First-principles data

| Compound | Symmetry | Case | Method | Result |
|---|---|---|---|---|
| cubic YPdAg₄ | F-43m | in the unit cell of CaPdAg₄ | r²SCAN | N(E) within ~0.2 eV of E_F 0.639 states/eV per atom; unscreened plasma energy averaged over polarisation directions 4.711 eV; direction-averaged resistivity scaling figure of merit (ρ_0λ) 12.80 10⁻¹⁶ Ω m² |
| tetragonal AgIr₂Cu | P4/mmm | - | HSE | N(E) within ~0.2 eV of E_F 1.155 states/eV per atom; average electron speed at the Fermi level 4.130 10⁵ m/s; C11 193.9 GPa; C12 345.1 GPa; C13 172.3 GPa; C33 213.9 GPa |
| orthorhombic Si₇C | Amm2 | in the unit cell of Ge₇C | r²SCAN | N(E) within ~0.2 eV of E_F 0.048 states/eV per atom |
| trigonal ZrPt₂S₂Te₄ | P3m1 | biaxially strained by +2.25% in the (0001) plane, cell otherwise fixed | LDA | N(E) within ~0.2 eV of E_F 0.443 states/eV per atom; strain energy E_s 12.72 meV/atom; average of the two in-plane principal stresses (tension taken as positive) 3.882 GPa |